DFT results

| compound | space group | case | method | remark | result |
|---|---|---|---|---|---|
| Cs2MnI6 | Fm-3m | - | PBEsol | - | volume 39 Å^3/atom |
| Al$_{2}$Au$_{5}$Ca$_{2}$ | P4/mmm | -0.5% (100) biaxial strain | SG4 | doubtful | electronic density of states near the Fermi level (within about 0.2 eV) 0.411 states/eV per atom |
| CoRh$_{3}$ | Pm$\bar{3}$m | -1.5% [110] uniaxial strain | PBEsol+SOC | - | electronic density of states near the Fermi level (within about 0.2 eV) 1.541 states/eV per atom; maximum site-projected spin moment 1.727 μB; maximum magnitude of the site-projected orbital moment 0.083 μB |
| Ta5Ru | C2/m | - | BEEF-vdW | doubtful: it includes the strain energy of another functional's geometry | formation enthalpy -0.2 eV/atom |